Simulation summary

Mg5In (R32) was studied in PW91, where its enthalpy of formation equals -0.05 eV per atom. Within rVV10, AlBNAs (No. 187) is found to have an effective mass of electrons of 0.17 m_0. Within PBEsol, KNaSbNbO6 (No. 216) (+3% biaxial (110) strain at constant perpendicular cell length) (remark: doubtful) is found to have an effective mass of electrons of 0.33 m_0. Within PBEsol, AlGa3N4 (No. 8) (keeping the In3AlN4 lattice) is found to have an effective mass of electrons of 0.08 m_0. Within LDA, VTaS4 (No. 187) is found to have a net magnetic moment μ of 0.12 μB/atom. Within GW (G0W0@PBE), AlInO3 (R3c) (-4.5% uniaxial strain along [11-20]) is found to have a computed bandgap energy of 4.45 eV. Within PBE, Co2Fe2N (No. 123) (under 5 GPa pressure) is found to have a volume strain ε_V of -2.294 %. Zr2Ba3S4Te3 (No. 107) was studied in PET-OMAD-S (machine-learned potential), where its bulk elastic modulus equals 38 GPa.